Calculated properties

With RPBE on rescaled r2SCAN geometries, we obtain for fluorine hopping between interstitial positions in niobium subnitride (P-31m) (remark: not checked against measurements; one hop wasn't confirmed by a DFT saddle, so a barrier may be higher) a migration barrier for diffusion within the (001) plane (without zero-point energy) of 0.53 eV and a migration barrier for diffusion within the (001) plane (with zero-point energy from r2SCAN) of 0.49 eV.

Calculations on F migration by the interstitial mechanism in TiTaN2 (I41/amd) with RPBE on rescaled r2SCAN geometries (remark: not checked against measurements; the real crystal is probably full of vacancies, unlike this ideal one) yield a migration barrier for diffusion within the (001) plane (without zero-point energy) of 0.90 eV and a migration barrier for diffusion within the (001) plane (with zero-point energy from r2SCAN) of 0.89 eV.

Calculations on phosphorus hopping between interstitial positions in tantalum(III) nitride (P-6m2) (stable configuration: substitutional P on the N sublattice plus the ejected N atom) with r2SCAN+rVV10 on rescaled r2SCAN geometries (remark: not checked against measurements; the small cell strains the interstitial, raising its energy; the small cell strains the saddle, raising its energy; a lower path may have been missed) yield a migration barrier for diffusion within the (001) plane (without zero-point energy) of 3.88 eV and a migration barrier for diffusion within the (001) plane (with zero-point energy from r2SCAN) of 3.86 eV.

With RPBE on rescaled r2SCAN geometries, we obtain for P migration by the interstitial mechanism in WC (P-6m2) (at rest P takes a site of C and pushes that atom out) (remark: not checked against measurements; the small cell strains the interstitial, raising its energy; the small cell strains the saddle, raising its energy; the barrier within one plane is at rougher settings; one hop wasn't confirmed by a DFT saddle, so a barrier may be higher) a migration barrier for diffusion within the (001) plane (without zero-point energy) of 2.15 eV and a migration barrier for diffusion within the (001) plane (with zero-point energy from r2SCAN) of 2.13 eV.